First-principles data

We ran r2SCAN+rVV10 on the reaction In-O-H* + InMe3 → In-O-InMe2* + CH4 (next cycle's ligand exchange; following O-H* + InMe3 → O-InMe2* + CH4 and then O-InMe2* + H2O → O-InMe(OH)* + CH4 and then O-InMe(OH)* + H2O → O-In(OH)2* + CH4; the grafted In is bonded to one O and one OH of the surface) on hydroxylated α-cristobalite SiO2(101) (single silanols, 4.9 OH/nm²) (A_cell = 1.63 nm²) (remark: the reference surface relaxed to a lower form; the starting fragment isn't quite the equation's) and found that its theoretical E_gap (thin slab, incl. surface states, before reaction) is 5.26 eV and its theoretical band gap of the thin slab at the transition state (surface states included) is 3.41 eV. We ran HSE06-D3(BJ)//r2SCAN+rVV10 on the etch step H(g) → H (on the site's neighbour Si), with the surface's Ge-Si parted (the first reaction of H• near the Si-Si back bond of (*GeF)(*Si)2SiF) on (100)-oriented Si0.5Ge0.5 with a 2×1 surface whose dimer atoms each carry one F (near the site: one Si that starts bonded to Si at 2.35, Ge at 2.40, Ge at 2.40 and Ge at 2.40 Å, 1.22 nm² cell) (remark: its k-points omit Γ, so the gap may be too wide; one random arrangement of the alloy) and found that its theoretical electronic gap of the starting thin slab model, counting surface states is 1.82 eV, its E_HOMO (slab, before reaction, vs. vacuum) is -7.38 eV, its lowest unoccupied level of the slab relative to the vacuum level before reaction is -5.55 eV and its theoretical electronic band gap of the product-adsorbed thin slab, with surface states included is 0.81 eV. When the etch step (*N)2Si(OH)2 + H2O(g) → (*N)Si(OH)3 + *NH (H2O breaking the Si-N back bond, with a neighbouring group of the surface as the proton's relay; once the site has reacted with 1 H2O) on non-crystalline Si3N4 with surface concentrations [NH2] = 4.3 nm⁻² and [NH] = 4.3 nm⁻² (at the silicon atom that originally has 1.63 and 1.66 Å Si-O bonds and 1.75 and 1.79 Å Si-N bonds, losing the 1.75 Å bond, 1.16 nm² per cell) is calculated with HSE06-D3(BJ)//r2SCAN+rVV10 (remark: its edge-sharing tetrahedra may be unusually reactive; one patch of a glass that a learned potential made; one site of one small amorphous model; the product has a lower form; the surface is metastable, as it has a lower form), the theoretical post-step slab gap (thin slab, incl. surface states, free of gaseous products) is 5.01 eV, the top of the slab's occupied states relative to vacuum at the end of the step, with any evolved gas removed is -5.93 eV and the slab LUMO energy vs. vacuum after reaction, with any gas-phase product removed is -0.92 eV. When the reaction Si-H* + MgCp2 → Si-C5H5* + MgH(C5H5) (ligand's swap with surface hydrogen) on Si(100)-(2×1), with one H on each dimer atom (1.18 nm² cell) is calculated with r2SCAN+rVV10 (remark: its k-points omit Γ, so the gap may be too wide), the theoretical E_gap (thin slab, incl. surface states, before reaction) is 1.69 eV, the theoretical band gap of the thin slab at the transition state (surface states included) is 1.64 eV and the theoretical gap between the highest occupied and lowest unoccupied levels of the reacted thin slab (surface states included, any gaseous product removed) is 1.69 eV. We ran HSE06-D3(BJ)//r2SCAN+rVV10 on the reaction O-H* + MoO2Cl2 → O-MoO2Cl* + HCl (first ligand exchange) on hydroxylated m-HfO2(-111) with 2.3 terminal OH, 2.3 bridging OH and 2.3 H2O per nm² (A_cell = 1.31 nm²) (remark: other bonds change too; the saddle covers only part of the step) and found that its theoretical band gap of the thin slab at the transition state (surface states included) is 2.48 eV. We ran r2SCAN+rVV10 on the etch step (*Ge)GeBr3 + HBr(g) → *GeH + GeBr4(g) (HBr breaking the last Ge-Ge back bond; once the site has reacted with 2 Br2) on Br-terminated Ge(100)-(2×1) (one Br per dimer atom) (A_cell = 1.28 nm²) (remark: includes the strain of a crowded layer; its k-points omit Γ, so the gap may be too wide; may include the relief of strain in an etched pit; other bonds change too) and found that its theoretical post-step slab gap (thin slab, incl. surface states, free of gaseous products) is 1.40 eV. We ran HSE06-D3(BJ)//r2SCAN+rVV10 on the etch step (*C)3Si(OH) + H2O(g) + H2O(g) → (*C)2Si(OH)2 + *CH + H2O(g) (H2O breaking the Si-C back bond, with a second H2O as the proton's relay) on 4H-SiC(0001), with one H on each top Si atom (0.98 nm² cell) (remark: on the hexagonally stacked one of this polytype's two terraces) and found that its theoretical electronic gap of the starting thin slab model, counting surface states is 3.42 eV, its E_HOMO (slab, before reaction, vs. vacuum) is -6.41 eV and its lowest unoccupied level of the slab relative to the vacuum level before reaction is -2.99 eV.